Simulation summary

W-decorated (11-21)[1-100] symmetric tilt grain boundary in hcp Ru, substituted for Ru, areal solute concentration 2.39 atoms/nm² / LAK + Landauer transport (remark: the same calculation in r2SCAN missed its lab check on pure metals' clean boundaries; may not be converged) / solute contribution to the specific grain boundary resistance: 0.064 fΩ m² / resistance-area product: 0.462 fΩ m² / average probability of electron reflection: 42.0 % / ballistic Landauer conductance per unit area: 0.9104 ×10¹⁵ S/m²
Sc2Os5B4 in Pbam, No. 55, r2SCAN-optimized geometry with lattice parameters c < a < b / LAK / Sharvin conductance per unit area through the (001) plane: 0.111 ×10¹⁵ S/m² / Sharvin conductance per unit area through the (100) plane: 0.0765 ×10¹⁵ S/m² / Sharvin conductance per unit area through the (010) plane: 0.135 ×10¹⁵ S/m² / Sharvin conductance per unit area through the (110) plane: 0.106 ×10¹⁵ S/m² / Sharvin conductance per unit area through the (101) plane: 0.108 ×10¹⁵ S/m² / Sharvin conductance per unit area through the (011) plane: 0.115 ×10¹⁵ S/m²
amorphous 3:2:1 indium-gallium-zinc oxide, O atom (bonded to 2 Ga and 2 Zn; 3.59 Å from the defect) at an O vacancy holding one H (charge -1; as H on metal; the missing O was bonded to 2 In and 2 Ga; nearest metals In at 2.0 Å, In at 2.3 Å, Ga at 2.3 Å, Ga at 2.3 Å and In at 2.9 Å) / HSE06 on r²SCAN geometries (remark: such values missed their lab check; a learned potential made the glass; it may ionize in a larger cell; metals trap two of the electrons, and in HSE06 such forms are almost never as stable as charge +1) / NQCC C_Q for ¹⁷O: 2.31 MHz
amorphous In-Ga-Zn oxide (In:Ga:Zn = 1:3:2), Ga atom (bonded to 4 O; 3.94 Å from the defect) at an O vacancy holding one H (charge -1; as H on metal; the missing O was bonded to 2 In, 1 Ga and 1 Zn; nearest metals In at 2.0 Å, In at 2.2 Å, Ga at 2.2 Å, Zn at 2.3 Å and Ga at 3.5 Å) / HSE06 on r²SCAN geometries (remark: such values missed their lab check; a learned potential made the glass; metals trap two of the electrons, and in HSE06 such forms are almost never as stable as charge +1) / nuclear quadrupole coupling constant C_Q of ⁷¹Ga: 11.3 MHz
(111)-cut slab of cubic HfO2 (P-43m) with 5 cationic layers and vacuum on both sides, NH groups replacing surface oxygen one for one, 2 per 44 Å² on each face / r²SCAN+rVV10 (remark: not checked against measurements) / total energy of the corresponding bulk phase relative to the bulk m-phase (P21/c): 152.1 meV per cation
single-layer SnSe with the SnS-type structure, at -4% biaxial strain, uniform polarization reversal at fixed lattice, s is the path length over all atoms / r²SCAN+rVV10 (remark: not checked against measurements) / energy at s = 0.06 Å relative to the initial state: 2.8 meV per 4-atom cell / energy at s = 0.14 Å relative to the initial state: 10.6 meV per 4-atom cell / energy at s = 0.21 Å relative to the initial state: 18.4 meV per 4-atom cell / energy at s = 0.27 Å relative to the initial state: 21.2 meV per 4-atom cell / energy at s = 0.34 Å relative to the initial state: 21.2 meV per 4-atom cell
OH-terminated amorphous Ta2O5 (4.7 OH nm⁻²), band of the O-H stretch of OH bonded to two Ta (the higher in wavenumber of 2 such; one mode per cell), 1.3 nm² supercell / GGA-PBEsol (remark: not checked against measurements; one small patch, and a learned potential made the glass) / infrared intensity per cell for polarization perpendicular to the surface: 15 km/mol
amorphous InGaZnO4 with a low mass density of 5.53 g cm⁻³, O atom (bonded to 1 In, 1 Ga and 1 Zn; 3.79 Å from the defect) at an O vacancy (charge 0; the missing O was bonded to 2 In, 1 Ga and 1 Zn; nearest metals Ga at 1.4 Å, Zn at 1.6 Å, In at 2.5 Å, In at 2.9 Å and Ga at 3.1 Å) / r²SCAN (remark: such values missed their lab check; a learned potential made the glass) / NQCC C_Q for ¹⁷O: 5.89 MHz / asymmetry parameter of the nuclear quadrupole interaction: 0.54
zirconium monosilicide in Cmcm, No. 63, Si vacancy defect / PBEsol + dilute-defect thermodynamics with r²SCAN vibrations (remark: the same calculation in r2SCAN missed its lab check on diffusion in compounds) / lg cd at thermal equilibrium, 400 °C, stoichiometric material, cd per lattice site: -17.7 / log10 of the equilibrium defect concentration per lattice site at 400 °C with 0.2 at.% excess Si: -26.5 / log10 of the equilibrium defect concentration per lattice site at 400 °C with 0.2 at.% excess Zr: -2.4
gaseous TeH(OtBu) / PBE0-D3(BJ) / permanent electric dipole moment: 1.36 D / E_HOMO: -6.19 eV / computed HOMO-LUMO energy gap: 4.69 eV / vibrational zero-point energy: 346.5 kJ/mol / standard absolute molar entropy, 298 K: 386 J/(mol K) / harmonic vibrational frequency of the most intense IR band: 1207 cm^-1
C in Fd-3m, interstitial C next to interstitial C, charge +1, spin 1/2, about C2h symmetry, nucleus: C with 4 C at 1.41 to 1.56 Å, 3.25 Å from the atom with the most spin, mean of 2 alike / r²SCAN on HSE06 geometries (remark: in a test radical the isotropic part was over 25% off the all-electron value) / ¹³C isotropic hyperfine parameter a_iso: 16.9 MHz / ¹³C anisotropic hyperfine parameter b (A∥ = a + 2b): 3.13 MHz
Cl_O in the TiN(001)/m-HfO2(010)/TiN(001) stack, within the monoclinic HfO2 layer, d = 10.3 Å from the electrode's outermost plane, interface 1, 3 Hf neighbours, 9.4×10¹³ cm^-2 / LAK (remark: one site in one model; not checked against measurements) / ΔEf at the gate-electrode Fermi level, Cl2 and O2 molecules as references: 6.24 eV
titanium mononitride in Fm-3m, No. 225, (111) equi-biaxial tensile straining with free Poisson relaxation perpendicular to the plane / RPBE (remark: not checked against measurements; in r2SCAN an instability sets in before the peak) / first-peak true stress of the perfect crystal in biaxial tension: 49.9 GPa / engineering strain at the ideal biaxial strength: 18 %
m-Hf0.5Zr0.5O2 (111) slab in vacuum (P21/c, 2 cation layers), alternating planes of hafnium and zirconium, lateral lattice allowed to relax, areas as originally cut, pristine surfaces / r²SCAN+rVV10 (remark: not checked against measurements; the film left that phase as it relaxed, and what it became depends on the search) / d_1,2 (cation layers numbered from the surface, mean of both surfaces): 3.056 Å
first intermediate in the aqueous cleavage of the Si-F bond of SiF3-F by H3PO4, 3 further explicit waters, etchant at 1 mol/L, associative path; at this point: adduct / B3LYP-D4/C-PCM / Si-F bond distance (bond to the leaving group): 1.689 Å / internuclear separation R(Si–O) of the new bond: 1.682 Å / ∠(new ligand–central atom–leaving group): 91 degrees
Σ7 (321)[-111] symmetric tilt grain boundary in bcc W, uniaxial tensile strain along the GB normal, no Poisson contraction, 0 K, 60-site bicrystal, narrowest width 5.5 Å, GB separation 13 Å, cutoff energy 450 eV / RPBE (remark: not checked against measurements; usually a few % past an instability) / highest normal stress reached in ideal tensile deformation: 28.9 GPa
fluorinated (110) surface of rutile SnO2 bearing 9.3 F atoms per nm², reaction SnH* + 3 F* → Sn vacancy + SnHF3(g) at a top Sn atom (originally bonded to 5 O and 1 F), surface unit cell of 1.29 nm² / HSE06-D3(BJ)//r²SCAN+rVV10 (remark: not checked against measurements; a state may be metastable; sensitive to the slab's thickness) / energy change on desorption of the etch product: 5.44 eV
O vacancy in amorphous ZrO2 stack with Pt(111) electrodes, distance to the outermost electrode plane 2.1 Å, interface 1, neighbours: 1 Pt, 3 Zr, sheet density 9.9×10¹³ cm⁻² / HSE (remark: one site in one model; includes a wider rearrangement of the stack; run without spin; not checked against measurements) / E_form (EF = electrode Fermi level, μ referenced to molecular O2): 1.54 eV / energy change on transferring O from this site to an interstitial site within the gate metal (negative if favorable): 2.43 eV / reaction energy for moving this site's oxygen atom to the nearer interface (negative = exothermic): 0.15 eV
silicon (111) passivated with hydrogen except at the sites involved, reaction CH3* + H* → CH4(g) (recombinative desorption) at two neighbouring top atoms (Si-CH3 and Si-H), 1.15 nm² surface cell / HSE06-D3(BJ)//r²SCAN+rVV10 (remark: a state with two lone dangling bonds may have a lower, spin-polarized form; its k-points omit Γ, so the gap may be too wide) / computed electronic gap of the thin slab model with its surface states following the reaction and release of any volatile product: 1.43 eV / highest occupied level of the slab relative to the vacuum level after the reaction and removal of any gaseous product: -5.21 eV / post-reaction slab LUMO (vs. vacuum, any volatile product removed): -3.77 eV
a-SiCN:H (21 at.% H, Si46N32C26H28), reaction Si-C + H2O → Si-OH + H-C of one molecule with one Si-C bond, site selected for a low-lying product state, Si–C distance 1.91 Å, first shell of 2 N and 2 C for the attacked Si, 1 H and 3 Si for the leaving C, Si–C–neighbor angles 84°, 114°, 122° / rev-vdW-DF2 on r²SCAN+rVV10 geometries (remark: not checked against measurements; the glass is a bond-switching model; this glass's gap and easiest reactions may be those of defects) / pre-reactive complex energy relative to the separated reactants (free molecule and empty glass): -0.64 eV
(0001)-oriented α-Al2O3 with its surface hydroxylated to 15.3 bridging OH per nm², surface O atom (bonded to 2 Al, and to Al of the adsorbate; accepting an H bond from O; level with the adsorbate-free surface's top heavy atom) beside the adsorbed product of the step O-AlMe2* + O3 → O-AlMe(CH2-OOOH)* (earlier: AlMe3 monomer binds at O-H and loses Me as CH4), adsorbed at an areal density of 0.73/nm² / r²SCAN+rVV10 (remark: the product may have lower forms) / shortest O–Al bond length: 1.80 Å / longest O–Al bond: 1.88 Å / O–Al bond length to the adsorbate: 1.79 Å / H···acceptor distance of the hydrogen bond accepted from O: 2.22 Å
wurtzite-structure AlN with 50% of its cation sites occupied by Sc, (0001) growth plane, -2% biaxial strain, disorder represented by a single quasi-random Al24Sc24N48 supercell / r²SCAN (remark: the same calculation in r2SCAN+rVV10 missed its lab check) / high-frequency dielectric constant perpendicular to the c axis: 5.26 / optical dielectric constant along the c-axis: 5.53
freestanding (112)-oriented tetragonal ZrO2 (P42/nmc) thin film with a thickness of 8 cation layers, Miller indices refer to a 3.6 × 3.6 × 5.2 Å cell, 1×2 supercell, clean surfaces / r²SCAN+rVV10 (remark: not checked against measurements; it may have no barrier to the lower form; only metastable) / surface excess stress parallel to the cell edge of length 5.08 Å (positive values indicate tension): -3.10 N/m / surface stress τ transverse to the 5.08 Å unit-cell edge (τ > 0 tensile): 4.24 N/m / absolute in-plane shear surface stress parallel to the 5.08 Å cell edge: 0.29 N/m
bare Cu(111) surface, ordered monolayer of the thiol C2H6S (R-SH → RS* + ½ H2, R = ethyl), molecules packed at 4.55 per nm², 1 to a cell / rev-vdW-DF2 (remark: not checked against measurements) / work function Φ of the uncoated substrate: 5.07 eV
wurtzite-structure Al0.67Sc0.33N with 50% of its cation sites occupied by Ga, fully relaxed, single Ga24Sc16Al8N48 SQS, single domain / LDA (remark: not checked against measurements) / C11: 294 GPa / C12: 150 GPa / C13: 133 GPa / C33: 226 GPa / C44: 81 GPa
gaseous SiFI, name: fluoroiodosilylene / CCSD(T)//ωB97X-D3(BJ) / vertical ionization energy: 9.62 eV / ionization energy (adiabatic): 9.43 eV
the reaction Rh(MeCp)(chd)* → Rh(cyclo[C(CH2)CHCHCHCH])(chd)* + H* on Rh(211), chd: 1,3-cyclohexadiene / RPBE//rev-vdW-DF2 / intrinsic activation energy of the surface step, from the adsorbed reactant: 0.59 eV / energy of the activated complex relative to the reactant in the gas phase: 0.51 eV
Cl at the coincidence interface of Ir(111) with β-Si3N4(0001), one solute atom per 1.60 nm², matched at 25:3 surface cells, rotated by 30°, Si3N4 strained by 3.2% and 3.2% / RPBE (remark: the same calculation in r2SCAN missed its lab check; an idealized interface, with no sites tried inside the Si3N4) / Rice-Wang change in work of separation per solute atom, solute on the Ir fracture surface (negative if embrittling): -2.13 eV
gas-phase dissociative ionization e⁻ + GaMe2(NH2) → GaMe(NH2)⁺ + CH3 + 2 e⁻ / ωB97M-V//ωB97X-D3(BJ) (remark: not checked against measurements) / reaction threshold energy from thermochemistry at 0 K: 9.52 eV
Si2 on Si-terminated Mo3Si(110) / optB88-vdW//rev-vdW-DF2 (remark: the same calculation in rev-vdW-DF2 missed its lab check) / formation energy (reference species: SiH4(g), H2(g)): -0.75 eV
BO⁺ formation from gaseous BOI⁺ by neutral loss of I / ωB97M-V//ωB97X-D3(BJ) (remark: not checked against measurements) / D(0 K): 5.67 eV
a-Ga2O3, O atom (neighbours Ga at 1.86 Å (which has 4 O), Ga at 1.87 Å (5 O), Ga at 1.93 Å (5 O)), melt-quench model no. 4, without defects, 1 eV smearing, energy calibration from the experimental ZnO peak position / r²SCAN with a full core hole (remark: not checked against measurements; a learned potential made the glass) / absolute height of the 1st of 3 peaks in the oxygen K-edge absorption spectrum: 1.62 Mb / O K-edge XAS peak cross-section (peak 2 of 3): 0.68 Mb / σ_abs at the 3rd of 3 O K-edge peaks: 0.79 Mb